Formula; Space group; Case; experiment; Method; Remark; Magnetic moment [μB/atom]
tetragonal ZnCoS₂; P-4m2, No. 115; in the unit cell of ZnCoSe₂; -; rVV10; -; 0.0
R-phase BiFeO₃; -; under biaxial strain of -2% in the (11-20) plane; BiFeO3 (perovskite): saturation moment per atom 0.01 μB (in a saturating field, 5 K, weak ferromagnetism of canted antiferromagnet, epitaxial film, SQUID magnetometry); WC; -; 0.0
tetragonal BaMn₂PSb; I4mm, No. 107; alternating spin-up and spin-down (110) planes; -; MVS; -; 0.0
orthorhombic ZnNiO₂; Pmmm, No. 47; -; -; DFT-PBEsol; -; 0.0
paramontroseite VO₂; -; [001] axis strained uniaxially by +1%; -; DFT (LDA); -; 0.3
tetragonal Gd₂AgZn; P4/mmm, No. 123; under biaxial strain of -2% in the (001) plane; -; optB88-vdW+U+SOC; -; 3.7
rhombohedral Ba₃Cr₂O₈; R-3m, No. 166; under biaxial strain of +0.75% in the (10-10) plane; -; DFT-HSE06; -; 0.2
Co7Au; Fm-3m; -; -; WC; -; 1.5
Fe7Ni; Cmmm; -; -; DFT-r2SCAN; -; 2.3
tetragonal Co₄Au₅In; P4/mmm, No. 123; in the unit cell of Co₄Pt₅In; -; DFT-HSE06; doubtful: it relaxed to a cell whose proportions differ from the given one's by over 8%; 0.9
RuNiSi; P4/nmm; on the lattice of PtNiSi; -; optB88-vdW; -; 0.3
orthorhombic PVO₄; Cmcm, No. 63; AFM ↑↓↑↓; -; DFT-HSE06; -; 0.0
CoNi2Cd; P4/mmm; -; -; MS-B86bl; -; 0.7
tetragonal Fe₂Co₅Ni; I4/mmm, No. 139; -; -; PBEsol+SOC; -; 1.7
orthorhombic MnCoSi; -; +2% [010] uniaxial strain, lateral dimensions fixed; -; DFT-PBEsol; -; 1.1
VNbO4; P21/m; +2.25% shear strain between [001] and [100]; -; DFT-PBEsol; -; 0.3
tetragonal MnFeCo₃Ni₃; P4mm, No. 99; under biaxial strain of +2.4% in the (001) plane; -; DFT (LDA); -; 1.2
orthorhombic Fe₂Co₂Ni₃; Cmmm, No. 65; -; -; DFT-HSE06; -; 1.7
tetragonal Ta₄RhFe₃; P4/mmm, No. 123; applied [100]–[001] shear of +0.75%; -; DFT-PBEsol; -; 0.4
rhombohedral LiLa₂FeO₆; R-3, No. 148; (11-20) plane strained biaxially by -3%, remaining dimensions unchanged; -; HSEsol; not the ground state; 0.3
double perovskite Ba₂CuOsO₆; -; under biaxial strain of -4.5% in the (001) plane; -; OFR2; -; 0.1
monoclinic Fe₃Ir₈; C2/m, No. 12; applied [001]–[010] shear of +3.38%; -; DFT-r2SCAN; -; 0.9
cubic VPt₇; Fm-3m, No. 225; -; -; DFT (LDA); doubtful; 0.1
SrMnSO6; P312; -; -; PBEsol+SOC; -; 0.3